First-principles data

Rb$_{2}$NpO$_{4}$ (I4/mmm), temperature: 300; Boltzmann equation in r²SCAN+U; r2SCAN+U average phonon linewidth-to-frequency ratio at 300 K 2.6 %; wave-like tunneling fraction of the lattice thermal conductivity at 300 K from the Boltzmann transport equation with r2SCAN+U 4.00 %
CaZn$_{2}$Si$_{2}$ (I4/mmm); DFT-r2SCAN; ΔH$_{f}$ -0.3 eV/atom
MgPdSn (F-43m); DFT-PBEsol; shear modulus 29 GPa; Young's modulus of elasticity 79 GPa
HF (Cmc2$_{1}$); r²SCAN+rVV10; net spin moment 0.0 μB per atom
Y4NiRh3BiTe3 (R3m), (01-12) surface, no spin; r²SCAN+rVV10 (remark: may be polar); γ$_{surf}$ 1.3 J/m²
BiTeF (R-3m), (01-15) slab; DFT-r2SCAN; γ$_{surf}$ 0.3 J/m²
TaNb$_{2}$Sn (Ama2), spin-orbit: if heavy; Eliashberg theory (on r²SCAN's linear response, with PBEsol's spin-orbit correction); ξ$_{0}$ (clean limit, r2SCAN + any SOC correction) 7 nm; relative width of the superconducting gap distribution on the Fermi surface in r2SCAN, with any spin-orbit coupling correction 36 %; λ$_{ep}$⟨(ħω)²⟩ in r²SCAN, including any correction for spin–orbit coupling 349 meV²
Cs$_{4}$Te$_{2}$Se$_{3}$S (Pm), (101) slab; r²SCAN+rVV10; γ$_{surf}$ 0.2 J/m²
Cs$_{2}$Te$_{2}$S (Pnma); r²SCAN+rVV10; shear modulus 9 GPa; Young's modulus of elasticity 22 GPa
InSiSe$_{3}$ (P-31m), wavelength: 470, thickness: 400, diameter: 20, bias: 0.8, gap: HSE06, bands: semilocal; a photodiode's simulation (drift-diffusion, with HSE06's gap and AMSET on r²SCAN's bands); photodiode cut-off frequency 28.34 GHz; QE (λ = 470 nm) 100 %; η × f$_{3dB}$ 28.33 GHz; saturation photocurrent density 5983.6 A/cm²
Pr$_{3}$Th$_{4}$N$_{7}$ (R3), (12-32) slab; DFT-r2SCAN; γ$_{surf}$ 1.1 J/m²
Cs$_{2}$BaW$_{2}$O$_{8}$ (R-3m), (0001) slab; DFT-r2SCAN; ionization potential (IP) 5.3 eV
Hf$_{2}$CoCuSn$_{2}$ (Pmn2$_{1}$); DFT-r2SCAN; shear modulus 57 GPa; Young's modulus of elasticity 148 GPa
Na$_{3}$IrB (P4/nmm); DFT-r2SCAN; bulk modulus K 21 GPa
Fe$_{6}$GeSi (P4/mmm); DFT-r2SCAN; atomic volume 12 Å^3/atom
BaMgZnSb$_{2}$ (P3m1); DFT-r2SCAN; calculated direct band gap 0.57 eV
YHf$_{2}$N$_{2}$ (R-3m); DFT-r2SCAN; bulk modulus K 184 GPa
TlYTe$_{4}$ (I4/mcm); DFT-r2SCAN; shear modulus 17 GPa; Young's modulus of elasticity 44 GPa
Cs$_{2}$Si$_{2}$Te$_{2}$Se$_{3}$ (P2$_{1}$3); r²SCAN+rVV10; mass density 3.86 g cm⁻³; energy relative to competing phases 37 meV/atom; cohesion energy 3.51 eV/atom
Bi$_{3}$Al$_{5}$O$_{12}$ (Ia-3d); DFT-r2SCAN; atomic volume 12 Å^3/atom
defect chalcopyrite ZnGa$_{2}$Se$_{4}$; at 0 K, r²SCAN+rVV10; largest linear electro-optic coefficient at constant strain 3.66 pm/V; maximum clamped electro-optic figure of merit n³r 65.6 pm/V; maximum clamped n³r/ε (ε along the applied field) 6.74 pm/V
pyrite-type MgTe$_{2}$ (Pa-3), (100) slab; r²SCAN+rVV10; ionization potential (IP) 5.3 eV
CaMn$_{4}$O$_{5}$ (I4/m); r²SCAN+U; atomic volume 11 Å^3/atom
KBaHfTaO$_{6}$ (P4/nmm); DFT-r2SCAN; mass density 7.64 g cm⁻³; cohesion energy 6.70 eV/atom
Tl$_{12}$CuIn$_{13}$Se$_{26}$ (R3); DFT-r2SCAN; ΔH$_{f}$ -0.6 eV/atom
ZrRu$_{3}$C (Pm-3m); DFT-r2SCAN; net spin moment 0.0 μB per atom
SrNiH$_{3}$ (Cmcm); DFT-r2SCAN; maximum atomic magnetic moment μ$_{max}$ 0.37 Bohr magnetons; saturation magnetization 0.00 T; FM stabilisation energy against the most favourable competing order -21 meV per magnetic atom
Ca3Al2Ge3O12 (C2); r²SCAN, without spin-orbit coupling, over all directions; conduction-band effective mass 0.43 m0
Cu$_{3}$Zn$_{2}$Ga (P2/c); DFT-r2SCAN; bulk modulus K 131 GPa
CdSbAs (I2$_{1}$2$_{1}$2$_{1}$), temperature: 300; Boltzmann equation in r²SCAN+rVV10; average lattice thermal conductivity at 300 K from the Boltzmann transport equation with r2SCAN 2.60 W m⁻¹ K⁻¹; lattice thermal conductivity along the least conductive direction at 300 K (BTE, r2SCAN) 1.89 W m⁻¹ K⁻¹; κ$_{L}$,max/κ$_{L}$,min at 300 K (r2SCAN, BTE) 1.83; mean relative phonon linewidth at 300 K (BTE, r2SCAN) 2.58 %; r2SCAN BTE coherent share of κ$_{lat}$ at 300 K 3.20 %
Be4Al4C2Se3S3 (Pmm2), temperature: 300; DFT-r2SCAN; maximum directional lattice thermal conductivity at 300 K from the Boltzmann transport equation with r2SCAN 63.06 W m⁻¹ K⁻¹; κ$_{L}$ (avg., isotopically pure, 300 K, r2SCAN-BTE) 59.36 W m⁻¹ K⁻¹; proportion of heat-carrying phonon scattering due to four-phonon interactions in an r2SCAN BTE calculation at 300 K 4.4 %; cutoff MFP giving half of the total lattice thermal conductivity at 300 K by the BTE with the r2SCAN meta-GGA 116.2 nm; r2SCAN-BTE κ$_{l}$ ∥ a at 300 K 63.06 W m⁻¹ K⁻¹; r2SCAN lattice thermal conductivity κ$_{L}$ in the b direction at 300 K from the phonon Boltzmann equation 61.66 W m⁻¹ K⁻¹
hexagonal Li$_{2}$O$_{2}$; DFT-r2SCAN; ε$_{∞}$ 2.89; lowest optical phonon frequency 136 cm^-1; maximum phonon frequency ω$_{max}$ at Γ (with NAC) 824 cm^-1; 1/ε$_{∞}$ − 1/ε_0 0.230